Calculated properties

Ag2 Fe3 Ge1 (R-3m) | PET-OMat-S (machine-learned potential) (remark: not the ground state) | isotropic shear modulus μ (Hill approximation) 46.92 GPa | Hill Young's modulus EH 123.6 GPa | elastic stiffness c11 172.7 GPa | elastic stiffness c12 81.00 GPa | elastic stiffness c13 80.03 GPa | elastic stiffness c33 186.0 GPa
CoMnF6 (R-3) | CHGNet 0.3.0 (machine-learned potential) | isotropic shear modulus μ (Hill approximation) 22.56 GPa | Hill Young's modulus EH 55.04 GPa | elastic stiffness c11 56.62 GPa | elastic stiffness c12 4.62 GPa | elastic stiffness c13 30.77 GPa | elastic stiffness c33 68.57 GPa